Calculated properties

Crystal & Symmetry & Method & Result \\
\hline
trigonal NaAgPuI$_6$ (sodium silver plutonium iodide) & No. 149 & r2SCAN+rVV10 & m*$_{DOS}$ (electrons) 7.5 m_0; CB effective density of states at 300 K 5.2e+20 cm⁻³; energy distance to the next-lowest conduction band with the same spin orientation 0.16 eV; hole effective mass m$_p$* 1.7 m_0; valence band DOS mass 3.3 m_0; N$_v$ at 300 K 1.5e+20 cm⁻³ \\
monoclinic ordered CaTe$_{0.25}$Se$_{0.75}$ & No. 13 & HSE & calculated E$_g$ 2.64 eV \\
hexagonal La$_3$SbN & No. 194 & r2SCAN+rVV10 & ε$_2$^inter(3 eV) 8.6; ε$_2$^inter(5 eV) 10 \\
monoclinic TiNb$_5$C$_5$ (titanium niobium carbide) & No. 12 & r²SCAN & elastic stiffness constant C$_{46}$ 0.4 GPa \\
tetragonal Sr$_2$ScO$_3$F & No. 129 & r²SCAN & electron band mass 0.51 m_0 \\
orthorhombic ordered RbI$_{0.8}$Br$_{0.2}$ & No. 71 & r2SCAN+rVV10 & formation energy per atom -1.76 eV atom⁻¹ \\
hexagonal Ba-Ga-Al-Sn compound Ba$_5$Ga$_3$Al$_2$Sn & No. 187 & r²SCAN & closest Ga–Ga contact distance 2.56 angstrom; minimum Ga–Al interatomic distance 2.62 angstrom; minimum Ba–Ga interatomic distance 3.48 angstrom; minimum Ba–Sn interatomic distance 3.56 angstrom \\
SrRhAlSi2 & I-4m2 & r²SCAN & calculated E$_g$ 0.00 eV \\